First-principles data

With DFT (r2SCAN), we obtain for Ti2RhGa2 (space group P4/mbm, #127) a distance between nearest gallium atoms of 2.46 Å, a shortest Rh–Ga bond length of 2.50 Å and a shortest Ti–Ga bond length of 2.58 Å.
Calculations on Ti3Ni4Al (space group P4/mmm, #123) with DFT (r2SCAN) yield a shortest Ti–Ni bond length of 2.56 Å and a shortest Ni–Al bond length of 2.57 Å.
With DFT (r2SCAN), we obtain for Ca4Mg2Ag5 (space group Ibam, #72) a distance between nearest silver atoms of 2.92 Å, a shortest Ca–Ag bond length of 2.92 Å, a shortest Mg–Ag bond length of 2.92 Å and a distance between nearest magnesium atoms of 2.92 Å.
With DFT (r2SCAN), we obtain for La3IrPt2Ga3 (space group P-62m, #189) a shortest Ir–Ga bond length of 2.66 Å, a shortest Pt–Ga bond length of 2.92 Å and a shortest La–Ir bond length of 3.02 Å.
Calculations on TlYSi2O6 (space group C2/c, #15) with DFT (r2SCAN) yield a shortest Si–O bond length of 1.60 Å, a shortest Y–O bond length of 2.21 Å and a shortest Tl–O bond length of 2.79 Å.
With r²SCAN+rVV10, we obtain for C22H24S2 (space group P-1, #2) a shortest C–H bond length of 1.08 Å, a distance between nearest carbon atoms of 1.38 Å and a shortest C–S bond length of 1.73 Å.
Calculations on Sr3In4Sn4 (space group Immm, #71) with DFT (r2SCAN) yield a shortest In–Sn bond length of 2.98 Å and a shortest Sr–Sn bond length of 3.50 Å.
Calculations on HfZrC (space group P3m1) with DFT (r2SCAN) yield a shortest Hf–C bond length of 2.27 Å and a shortest Zr–C bond length of 2.30 Å.
Calculations on Li2Ag3PuO6 (space group C2/m, #12) with r²SCAN+U yield a shortest Pu–O bond length of 2.01 Å, a shortest Ag–O bond length of 2.06 Å and a shortest Li–O bond length of 2.10 Å.
With DFT (r2SCAN), we obtain for SrGeN2 (space group I-42d, #122) a shortest Ge–N bond length of 1.88 Å and a shortest Sr–N bond length of 2.59 Å.
Calculations on BaAuF6 (space group P-1) with DFT (r2SCAN) yield a shortest Au–F bond length of 1.94 Å and a shortest Ba–F bond length of 2.72 Å.
Calculations on potassium manganese trichloride (KMnCl3) (space group Pnma, #62) with r²SCAN+U yield a shortest Mn–Cl bond length of 2.43 Å and a shortest K–Cl bond length of 3.19 Å.
Calculations on BaLa2In6 (space group P6/mmm, #191) with DFT (r2SCAN) yield a distance between nearest indium atoms of 2.83 Å, a shortest La–In bond length of 3.53 Å and a shortest Ba–In bond length of 3.58 Å.
Calculations on La4AgCu6S10 (space group P-1, #2) with DFT (r2SCAN) yield a shortest Cu–S bond length of 2.25 Å, a shortest Ag–S bond length of 2.68 Å and a shortest La–S bond length of 2.87 Å.
With DFT (r2SCAN), we obtain for ordered Hf0.5Zr0.5Cr2 (space group F222, #22) a distance between nearest chromium atoms of 2.53 Å, a shortest Hf–Cr bond length of 2.96 Å and a shortest Zr–Cr bond length of 2.96 Å.
With r²SCAN+rVV10, we obtain for Ba8Rh2Ir (space group C2/m, #12) a shortest Ba–Rh bond length of 2.74 Å and a shortest Ba–Ir bond length of 2.93 Å.
With DFT (r2SCAN), we obtain for Ta7Fe3B8 (space group P6/mmm, #191) a distance between nearest boron atoms of 1.82 Å, a shortest Fe–B bond length of 2.34 Å and a shortest Ta–B bond length of 2.39 Å.
Calculations on Ti4C2P (space group Cmcm, #63) with DFT (r2SCAN) yield a shortest Ti–C bond length of 2.09 Å and a shortest Ti–P bond length of 2.42 Å.
Calculations on CrRh2 (space group I4/mmm, #139) with DFT (r2SCAN) yield a shortest Cr–Rh bond length of 2.64 Å.
Calculations on Rb3GdI4Br2 (space group C2, #5) with r²SCAN+rVV10 yield a shortest Gd–Br bond length of 2.83 Å, a shortest Gd–I bond length of 3.07 Å and a shortest Rb–Br bond length of 3.37 Å.
Calculations on FePdAu2 (space group P4/mmm) with DFT (r2SCAN) yield a shortest Fe–Au bond length of 2.73 Å and a shortest Pd–Au bond length of 2.84 Å.
Calculations on LiGdAuIn (space group F-43m, #216) with DFT (r2SCAN) yield a shortest Gd–Au bond length of 2.98 Å, a shortest Li–Gd bond length of 2.98 Å and a shortest Li–In bond length of 2.98 Å.
Calculations on Ca6Ni2Au (space group Immm) with DFT (r2SCAN) yield a distance between nearest nickel atoms of 2.28 Å, a shortest Ca–Ni bond length of 2.86 Å and a shortest Ca–Au bond length of 3.04 Å.
With DFT (r2SCAN), we obtain for MgHfCoPt (space group F-43m, #216) a shortest Hf–Co bond length of 2.75 Å, a shortest Mg–Co bond length of 2.75 Å and a shortest Mg–Pt bond length of 2.75 Å.